Computed values

- CaBiS2Br (space group C2/m, #12), (1 0 0) slab, film 13.2 angstroms in thickness: LDA calculated band gap 1.24 eV
- FrZnBi (space group P-6m2), (11-20) surface, 9.4 Å film: HSE06 calculated band gap 1.15 eV
- CsCrTe2 (space group R-3m, #166), (11-20) slab, film 6.2 angstroms in thickness: PBEsol calculated band gap 0.00 eV
- MnPt2Al, (110)-oriented film, ~12 Å thick, outermost Al replaced by Zn: HSE06 calculated band gap 0.00 eV
- MnBiSe2Br (space group Pnma, #62): r2SCAN (remark: not the ground state) calculated band gap 1.23 eV
- Ta2RuCoSi2 (space group R-3m, #166), (11-20) slab, film 5.9 angstroms in thickness: BEEF-vdW calculated band gap 0.00 eV
- Sc4ZrZn (space group P4/mmm), (110) surface, 9.1 Å film: HISS calculated band gap 0.00 eV
- Ta2Nb2C3, (11-20) film, about 8 Å thick (on the ordered crystal's own axes), with V for the outermost Ta: HSE06 calculated band gap 0.00 eV
- C49 TiSi2 (space group Cmcm, #63): PBEsol+DMFT calculated band gap 0.00 eV [experiment: band gap = 0 eV (C49, metallic, no gap)]
- Mg2Ge2P3Sb (space group C2, #5): HSE06 calculated band gap 1.64 eV
- CoNiAs (space group F-43m, #216), (1 1 0) slab, film 3.8 angstroms in thickness: PBEsol calculated band gap 0.00 eV
- KAuO2 (space group Cmcm, #63): PBEsol calculated band gap 1.52 eV
- SrAuZn3 (space group I4mm, #107), (1 0 0) slab, film 6.4 angstroms in thickness: HSE06 calculated band gap 0.00 eV
- Sr4PbTe5 (space group I4/mmm, #139): HSE12s calculated band gap 1.82 eV
- BaSrSbI (space group R3m, #160), (11-20) slab, film 9.8 angstroms in thickness: HSE06 calculated band gap 1.66 eV
- BaScAu (space group P4/nmm, #129): HSE03+SOC calculated band gap 0.00 eV
- V3FeN (space group Cmcm, #63): HISS calculated band gap 0.00 eV
- YPt5Al2 (space group I4/mmm), (100) surface, 4.1 Å film: HSE06 calculated band gap 0.00 eV
- RaCd2P2 (space group P-3m1, #164), (11-20) slab, film 6.6 angstroms in thickness: HSE06 calculated band gap 0.99 eV
- Ag2CuTaTe4 (space group P-42m): M06-2X calculated band gap 3.93 eV
- MgS (space group I-43m, #217): LDA calculated band gap 3.18 eV
- Li4SrBi2 (space group R-3m, #166), (10-10) slab, film 6.9 angstroms in thickness: rev-vdW-DF2 (remark: doubtful: the gap is so narrow that the bands may be crossed or inverted) calculated band gap 0.03 eV
- Ti4GaGeN2 (space group P-6m2): HSE06 calculated band gap 0.00 eV
- CaMg2Ir (space group Cmcm), (001) surface, 12.0 Å film: HSE06 calculated band gap 0.00 eV